First-principles data

Ru3Rh [P-6m2] by PBE (remark: without LO-TO splitting) -> maximum zone-center phonon frequency (no LO-TO splitting) 256 1/cm
ordered PbS0.75Se0.25 [Cmmm], (001)-plane biaxial strain: -3% by PET-OMat-S (machine-learned potential) (remark: without LO-TO splitting) -> maximum zone-center phonon frequency (no LO-TO splitting) 226 1/cm